Computed values

[HSE06] Cd2GeAs4 [Pnma], Sb substituting for Cd, 1 in 8: calculated largest Eg near the Fermi energy = 0.212 eV, calculated energy separation between the highest filled and lowest empty states = 0.000 eV
[LAK] orthorhombic lanthanum yttrium bismuth antimonide (La₃YBi₂Sb₂) [Cmmm] (remark: doubtful: it includes the strain energy of another functional's geometry): E_f = -1.21 eV atom⁻¹
[PET-OMat-S (machine-learned potential)] orthorhombic Pt-Ag-Cu-Al compound Pt₂AgCuAl₄ [Pmm2], germanium dopant on an aluminum site (Ge_Al) (site 4 of 4), 1 out of 16: energy of substitution = 0.97 eV
[r2SCAN] monoclinic Y-Rh-Zn compound Y₂Rh₂Zn (100) surface [C2/c], film 9.5 angstroms in thickness: surface formation energy = 1.40 J m⁻²
[PBEsol] Ga5NP4 [I-4]: me* = 0.11 mₑ
[MACE-MPA-0 (machine-learned potential)] monoclinic K₂PbSnGeSe₄ [Cm]: E_f = -0.70 eV atom⁻¹
[PBEsol] rhombohedral calcium nickel oxide (CaNi₄O₈) [R-3m], tellurium dopant on a nickel site (Te_Ni) (site 1 of 2), 1 out of 8: lattice parameter a = 5.776 Å, lattice parameter c = 16.31 Å, ⟨dNN⟩ (dopant site, 6-fold coordination) = 1.947 Å, change in cell volume per atom = 3.270 %
[r2SCAN] rhombohedral europium molybdenum selenide (EuMo₆Se₈) [R-3], neutral selenium vacancy defect (v_Se) (3-fold site), 30-atom supercell, referenced to the pure elements (remark: doubtful: it includes the strain energy of another functional's geometry): ΔEf = 2.54 eV
[HSE06] Y2Cu3GaGe4 [P-4m2], neutral Y-on-Ge antisite (site 2 of 3), 30-atom cell, from the pure elements (remark: doubtful: it includes the strain energy of another functional's geometry): ΔEf = 1.62 eV
[DD-r2SCANH] Zn3P2O8 [P-1]: calculated band gap = 7.18 eV
[SCAN+rVV10] Cd5S3Se2 [Immm] (remark: doubtful: it includes the strain energy of another functional's geometry): E_f = -0.66 eV atom⁻¹
[N12] zircon-type GdVO₄, yttrium dopant on a gadolinium site (Y_Gd), 1 out of 6 (remark: doubtful: it includes the strain energy of another functional's geometry): energy of substitution = -0.22 eV
[r2SCAN] monoclinic Au-In-Bi compound AuInBi [C2/m], arsenic dopant on a bismuth site (As_Bi), 1 out of 8: density of states within about 0.4 eV of the Fermi energy = 0.357 states/eV per atom
[HSE06] In5Ga2P4As3 [Cm]: calculated largest Eg near the Fermi energy = 1.032 eV, calculated energy separation between the highest filled and lowest empty states = 1.032 eV
[PBEsol] tetragonal Hf-Pd-Ga compound Hf₄PdGa [P4/mcc], nickel dopant on a palladium site (Ni_Pd), 1 out of 4: energy of substitution = 0.40 eV
[r2SCAN+D3(BJ)] monoclinic SbTeBr [C2/m]: lattice parameter a = 15.02 Å, b lattice parameter = 4.181 Å, lattice parameter c = 7.198 Å
[GW (G0W0 from r2SCAN)] monoclinic Cu₂Zn₃HgB₂Se₈ [C2]: calculated band gap = 1.29 eV
[r2SCAN+D3(BJ)] hexagonal Ge₃SiC₄ [P-6m2], neutral silicon vacancy defect (v_Si), 32-atom supercell: mean outward relaxation of the nearest neighbours around the defect = 0.383 Å, maximum displacement of a host atom from its unrelaxed position = 0.383 Å
[r2SCAN] hexagonal V₄C₂PS [P-6m2]: incompressibility = 222 GPa
[r2SCAN+SOC] monoclinic In-Sn compound In₄Sn₅ (010) surface [C2/m], film 4.8 angstroms in thickness (remark: doubtful: it includes the strain energy of another functional's geometry): surface formation energy = 0.32 J m⁻²
[PET-OMat-S (machine-learned potential)] orthorhombic Mg-Pt-Pd compound Mg₂PtPd₃ (100) surface [Cmmm], film 4.0 angstroms in thickness: surface formation energy = 1.40 J m⁻²
[HSE06] monoclinic SrTeO₄ [C2/c] (remark: doubtful: two programs disagree under PBEsol): calculated energy separation between the highest filled and lowest empty states = 3.556 eV
[WC] orthorhombic lead tin sulfide (PbSnS₂) [Pmmn], (010) slab, film 11.7 angstroms in thickness: CBM depth below vacuum = 3.38 eV
[LDA] rhombohedral strontium tantalum niobium oxide (Sr₃TaNbO₈) [R3m]: E_f = -3.26 eV atom⁻¹